At the r2SCAN meta-GGA level, one extra Mo atom in a BPSG network with three B and two P to every 14 Si (q = 0 e, averaged over the simulation cells) (remark: the glass is a bond-switching model) shows a Bader charge of Mo in the initial-state minimum before the hop of 2.09 e, a net spin moment at the initial site of the migration path of 0.0 Bohr magnetons, a shortest interatomic distance to Mo in the initial state of migration of 1.67 Å and a strain energy of the amorphous host at the initial state of the hop of 14.21 eV.
According to r2SCAN meta-GGA, an O atom (bonded to 1 Ga and 3 Zn; 3.38 Å from the defect) at interstitial H (charge +1; as a hydroxyl; nearest metals Ga at 2.5 Å, Ga at 2.6 Å, Ga at 2.6 Å, Zn at 2.7 Å and In at 2.8 Å) in amorphous multicomponent oxide with In, Ga and Zn cations in a mole ratio of 2:3:1 (remark: not checked against measurements; a learned potential made the glass; without the cell's charged background, about 0.2 eV higher per unit of positive charge; with the core hole its sign may differ) has an initial-state O 1s binding energy relative to the average for oxygen in the defect-free film of 0.50 eV and an O 1s BE shift (initial state only, same atom, defective minus pristine) of 0.07 eV.
According to r2SCAN+rVV10, the band of the rock of CH3 bonded to N (the highest in wavenumber of 3 such; 3 modes per cell) at the reacting site after the step O-H* + Mo(NMe2)4 → O-Mo(NMe2)3* + HNMe2 on OH-terminated α-cristobalite SiO₂(101) with 4.9 single Si-OH groups per nm² (slab model with a cell area of 1.6 nm²) (remark: the product may have lower forms) has an assigned motion's contribution to the vibrational band of 68 %.
At the r2SCAN meta-GGA level, an O atom (bonded to 2 Ga and 2 Zn; 3.24 Å from the defect) at interstitial H (charge -1; as a hydroxyl; nearest metals Ga at 2.4 Å, Zn at 2.5 Å, Zn at 2.7 Å, Ga at 3.2 Å and Ga at 3.2 Å) in Ga-Zn-O in the amorphous phase (Ga:Zn at. ratio 2:1) (remark: not checked against measurements; a learned potential made the glass; metals trap two of the electrons; without the cell's charged background, about 0.2 eV higher per unit of positive charge; with the core hole its sign may differ) shows an initial-state O 1s binding energy relative to the average for oxygen in the defect-free film of 0.82 eV and an O 1s BE shift (initial state only, same atom, defective minus pristine) of -0.17 eV.
At the harmonic transition-state theory on RPBE//rev-vdW-DF2 level, the SiCl₄* → SiCl₃* + Cl* step on Si-terminated CoSi₂(111) at a 1,4-diisopropyl-1,4-diazabutadiene (iPr-dad) precoverage of 0.7 nm⁻² (1.49 nm² cell, iPr-dad: 1,4-diisopropyl-1,4-diazabutadiene) (remark: may be too fast, as any rise to the separated fragments isn't counted) shows a log₁₀ of the reaction probability per gas-surface collision at 300 °C, without blocking by the layer of -18.1.
According to B3LYP-D4/C-PCM with 12 explicit outer waters, aqueous [Al(C10H13N2O8)(H2O)] (octahedral, singlet, ligand bound by 2 amine N and 3 carboxyl O, protonated at carboxyl O; ligand, in any protonation state: ethylenediaminetetraacetate) has a mean Al–O_carboxyl distance of 1.878 Å, a mean length of the Al–N bonds to the ligand's amine donors of 2.115 Å, a mean Al–O(H2O) bond length of 1.842 Å, a nHB donated to outer-shell waters of 2 and a number of HOH···solute hydrogen bonds from the outer waters of 6.
According to ωB97X-D3(BJ), the transition state for conversion of Sn(OH)₃Cl and H₂O into Sn(OH)₄ and HCl by homogeneous vapor-phase protonolysis (along the singlet reaction coordinate) has a d(Sn–Cl) of the breaking bond of 3.07 Å, a Mayer bond order of the scissile tin–chlorine bond of 0.27, a d(H–O) of the breaking bond of 1.30 Å, a Mayer bond order of the scissile hydrogen–oxygen bond of 0.32, a r_Sn–O (forming bond) of 2.03 Å and a MBO of the forming Sn–O bond of 0.70.
According to PBEsol on HSE06 geometries, a defect pair of Ga on the As site and Ga on the As site in zinc-blende gallium(III) arsenide (charge +1, spin 1/2, about Cs symmetry, nucleus: Ga with 4 As at 2.44 to 2.45 Å, 5.72 Å from the atom with the most spin, mean of 2 alike) (remark: the ground state is unsure; the isotropic part lacks core polarization) has a Fermi contact term for ⁶⁹Ga of 30.5 MHz and a b(⁶⁹Ga) (axial hf term, A∥ = a + 2b) of 6.79 MHz.